First-principles data

crystal  case  theory  remark  NQCC C_Q for ¹⁷O [MHz]
amorphous In-Ga-Zn oxide (In:Ga:Zn = 2:1:2)  O atom (bonded to 2 Ga and 2 Zn; to 1 In, 1 Ga and 2 Zn without the defect; 2.58 Å from the defect) at an O vacancy holding one H (charge +1; as H on metal; the missing O was bonded to 2 Ga and 1 Zn; nearest metals Ga at 1.7 Å, Zn at 2.1 Å, Ga at 2.8 Å, Zn at 2.9 Å and In at 3.4 Å)  HSE06 on r2SCAN geometries  such values missed their lab check; a learned potential made the glass; includes a lasting rearrangement of the glass  3.61
amorphous phase of In-Ga-Zn-O with 5:1:6 cation stoichiometry  O atom (bonded to 2 In and 1 Zn; to 2 In and 2 Zn without the defect; 2.23 Å from the defect) at an O vacancy holding two H (charge +2; as one H on metal and a hydroxyl; the missing O was bonded to 1 In and 2 Zn; nearest metals Zn at 1.9 Å, Zn at 2.0 Å, In at 2.2 Å, Zn at 2.7 Å and Zn at 3.1 Å)  HSE06 on r2SCAN geometries  such values missed their lab check; a learned potential made the glass; the sign means little, as η is near 1  4.43